Simulation summary

[r²SCAN] Pd2BiTe (11-20) surface [P-6m2, #187]: surface energy = 0.64 J/m^2